DFT results

When Mg2Cd2SeTe3 (Amm2) is calculated with HSEsol, the calculated smallest direct gap is 1.910 eV.
We ran r²SCAN on NaZnP (P4/nmm) and found that its calculated smallest direct gap is 1.210 eV.
We ran sX-LDA on Li₅CuO₄ (C2/m) and found that its calculated smallest direct gap is 3.365 eV.
When wurtzite Si₀.₅Ge₀.₅ (under an applied pressure of 3 GPa) is calculated with ωB97X, the calculated smallest direct gap is 5.577 eV.
When AgSeO₃ (P2₁/m) (+4.5% biaxial strain parallel to (001)) is calculated with HSE, the calculated smallest direct gap is 2.323 eV, the energy relative to the unstrained cell is 17.13 meV/atom and the mean in-plane stress, positive in tension is 4.321 GPa.
When ScAsS₂ (P1) is calculated with HISS, the calculated smallest direct gap is 2.369 eV.
As measured, In0.4Ga0.6P (alloy, F-43m) has an optical gap of 1.85 eV (continuous film 3-3.5 nm thick on GaP(111), ion-implanted and annealed, light absorption edge extrapolation). When ordered In₀.₄Ga₀.₆P (I4̄m2) is calculated with HSE, the calculated smallest direct gap is 1.938 eV.
When ordered Sc₀.₈Ga₀.₂N (Immm) (same cell size and shape as Sc₄InN₅) is calculated with GGA-PBEsol, the calculated smallest direct gap is 0.748 eV.
When Al2AsSb (P3m1) (at 1.5 GPa) is calculated with M06-2X, the calculated smallest direct gap is 3.064 eV.
We ran r²SCAN+D3(BJ)-ATM on RbLiGeF₆ (P312) (same cell size and shape as CsLiGeF₆) and found that its calculated smallest direct gap is 7.068 eV.
When CaO₃ (Aea2) (+0.5% biaxial strain parallel to (001)) is calculated with PBE0, the calculated smallest direct gap is 5.368 eV.
When NaH₃N₃C₃O₃Cl (R3m) (-0.75% biaxial strain parallel to (0001)) is calculated with r²SCAN+D4, the calculated smallest direct gap is 5.476 eV.
When LiZrPtGa (F-43m) (+1.5% biaxial strain in the (001) plane) is calculated with HSE, the calculated smallest direct gap is 2.276 eV.
When Tl₂ZrF₆ (P3̄m1) (+1% biaxial strain parallel to (0001)) is calculated with vdW-DF2, the calculated smallest direct gap is 5.226 eV.
We ran HSE on Sr₃BN₃ (P4/mmm) (same cell size and shape as Ca₃BN₃) and found that its calculated smallest direct gap is 1.394 eV.
When double perovskite strontium aluminum niobate (-0.8% strain applied along the [110] axis) is calculated with mTASK, the calculated smallest direct gap is 4.085 eV.